Simulation summary

O_i point defect near the interface of a-Al₂O₃ on a-InGaZn₄O₇, 7.0 Å into the amorphous InGaZn4O7 from interface 2, bonded to 1 In + 3 Zn at charge +2, bonded to 1 Ga + 2 In + 1 Zn at charge -2
functional: TASK
remark: one site in one model; a metastable level in HSE06; the glass itself may hold the carrier; the defect moves or rebonds away from this site; not converged with the cell's size; the same calculation in HSE06 missed its lab check
-1/-2 trap level above the valence band edge of amorphous InGaZn₄O₇: 0.30 eV

H_i point defect near the interface of a-HfO₂ on a-InGaZn₄O₇, host a-HfO₂, depth from interface 1: 2.7 Å, bonded neighbors: 1 O at q = +1, 1 Ga and 1 Zn at q = -1
functional: HSE06
remark: one site in one model; one charge is only metastable; its depth differs with its charge; this method missed its lab check
+1/-1 trap level above the valence band edge of amorphous InGaZn₄O₇: 3.51 eV
conduction band minimum of amorphous InGaZn₄O₇ minus the (+1/-1) charge transition level: -1.04 eV
+1/-1 trap level above the valence band edge of amorphous HfO₂: 3.30 eV
conduction band minimum of amorphous HfO₂ minus the (+1/-1) charge transition level: 2.26 eV